Simulation summary

Task: estimate the r2SCAN+rVV10 result for Al2InRbTe5 [Cm, No. 8].
Answer: density 4.62 g/cm³ and cohesive energy 3.27 eV/atom

Q: What does r2SCAN+rVV10 give for Bi2Ni2NbLi [I-42d, No. 122]?
A: The volume is 18.4 Å³ per atom.

Task: estimate the r2SCAN result for Rh2Te3 [R-3c, No. 167].
Answer: net magnetic moment 0.00 μB per atom

Task: estimate the HSE06 result for hexaiododisilane [R-3, No. 148].
Answer: computed least direct gap 3.85 eV

Q: What does r2SCAN give for Ca2Pd4P3 [I-4m2]?
A: The formation energy is -0.98 eV per atom.

Task: estimate the HSE06 result for MoNa2Se4 [I-42m, No. 121].
Answer: computed least direct gap 1.10 eV

Q: What does HSE06 give for InI [Cmcm]?
A: The computed band gap is 1.41 eV.

Task: estimate the r2SCAN result for LaCoGe3 [I4mm].
Answer: density 7.43 g/cm³, energy above competing phases -45 meV/atom, cohesive energy 4.63 eV/atom and states at Fermi level 0.35 per eV per atom

Q: What does HSE06 give for Ba2SeCl2 [P-4m2]?
A: The computed least direct gap is 2.65 eV.

Task: estimate the PBEsol result for Th2KN3 [Immm, No. 71].
Answer: formation energy -1.21 eV per atom

Task: estimate the optB86b-vdW result for Si3P2S7 [C2].
Answer: computed band gap 2.52 eV

Q: What does r2SCAN give for BiTh [Fm-3m, No. 225]?
A: The formation energy is -0.74 eV per atom.

Task: estimate the r2SCAN+rVV10 result for SnPb2GeTe4 [R-3m, No. 166].
Answer: net magnetic moment 0.00 μB per atom

Task: estimate the r2SCAN+rVV10 result for low leucite (AlKSi2O6) (remark: without LO-TO splitting).
Answer: highest zone-center phonon frequency 1152 cm⁻¹

Q: What does r2SCAN give for RuYH3 [Pm-3m, No. 221]?
A: The formation energy is -0.50 eV per atom.

Task: estimate the r2SCAN+rVV10 result for half-Heusler PtTiSb.
Answer: formation energy -0.72 eV per atom

Task: estimate the r2SCAN+rVV10 result for KTlGe [P63/mmc].
Answer: net magnetic moment 0.00 μB per atom

Q: What does r2SCAN give for ZrTiO4 [Pc]?
A: The largest coupling of a shear thickness vibration is 0.6 %, the largest transverse coefficient e31,f of a clamped film is 1.06 C/m² and the largest harvesting figure e31,f²/ε is 2.8 GPa.

Q: What does PET-OMAD, Reuss's bound at 300 K, on a structure that the potential relaxed and DFT didn't give for HgIn3Sb3Te [R3m]?
A: The Reuss bulk modulus at 300 K by a learned potential is 41.9 GPa.

Q: What does r2SCAN give for TiNbCCl2 [P3m1]?
A: The net magnetic moment is 0.00 μB per atom.

Task: estimate the anisotropic Eliashberg theory in PBEsol result for TaV2Os [Fm-3m].
Answer: superconducting temperature by anisotropic Eliashberg theory 0.0 K

Task: estimate the r2SCAN, from the Fermi surface result for GaVRu2 [I4/mmm, No. 139].
Answer: mean plasma frequency 1.15 eV

Q: What does r2SCAN give for GaAu2Mg [P63/mmc, No. 194]?
A: The density is 11.20 g/cm³, the energy above competing phases is -23 meV/atom, the cohesive energy is 3.29 eV/atom and the states at Fermi level is 0.21 per eV per atom.

Q: What does r2SCAN give for Cs6HgC48 [P6/mmm]?
A: The formation energy is -0.07 eV per atom.

Q: What does r2SCAN with independent particles and HSE06's gap, at long wavelengths give for ThTe2Br2 [P-1, No. 2] (gap: HSE06, wavelength: 589, thickness: 500)?
A: The long-wave refractive index by independent particles is 2.48 and the long-wave birefringence by independent particles is 0.469.

Q: What does r2SCAN give for Si2(CN2)N2 [Aea2]?
A: The formation energy is -0.77 eV per atom.

Q: What does r2SCAN+rVV10 give for H3ClI2 [Cmc21, No. 36]?
A: The field gradient Vzz at I is 85.90 10²¹ V/m², the asymmetry η of the gradient at I is 0.23 and the frequency of ¹²⁷I's highest NQR line is 424.2 MHz.

Q: What does r2SCAN give for TcHf6H [I-4m2, No. 119]?
A: The formation energy is -0.18 eV per atom.

In the lab, MnF2 (P42/mnm) shows a density of 3.98 g/cm³ (given as specific gravity).
Q: What does r2SCAN+U give for rutile-type manganese(II) fluoride?
A: The density is 3.89 g/cm³.

Task: estimate the r2SCAN+rVV10 result for Al5Li6H5 [R-3m, No. 166] (wavelength: 633, thickness: 10).
Answer: least plasma energy over polarisations 0.13 eV, reflectance at 633 nm 79 %, plasmonic quality −ε1/ε2 at 633 nm 0.61, lightness L* 93, redness a* -3 and yellowness b* -3

Q: What does r2SCAN give for SnZr3 [I4/mmm, No. 139]?
A: The net magnetic moment is 0.00 μB per atom.

Q: What does the Bethe-Salpeter equation (on r2SCAN's bands) give for AcKS2 [R-3m, No. 166]?
A: The binding energy of the lowest singlet exciton by the Bethe-Salpeter equation is 0.532 eV, the height of the first bright exciton above the lowest singlet is 72 meV, the separation of the lowest singlet from the first that isn't dark is 72 meV, the total oscillator strength of the first bright exciton is 3.91 per nm³, the best-polarised oscillator strength of the first bright exciton is 5.9 per nm³ and the height of the lowest singlet exciton above the lowest triplet is 135.7 meV.